DFT results

crystal & space group & case & functional & remark & result \\
\hline
Al3InP3As & C2 & neutral P-on-As antisite (P_As), 48-atom cell, chemical potentials of the pure elements & LDA & doubtful: it includes the strain energy of another functional's geometry & defect formation enthalpy ΔHf -0.24 eV \\
(1 0 0)-oriented ZnCuMg6 surface & I4/mmm & 6.6 Å slab & PBEsol & - & electron work function 3.77 eV \\
NbRu3Ge2 & P4/mmm & (110) surface, 8.5 Å film & PBEsol & - & electron work function 4.55 eV \\
(0 1 0)-oriented LiCNS surface & Pnma & 9.1 Å slab & PET-OMat-S (machine-learned potential) & - & specific surface energy 0.10 J/m2 \\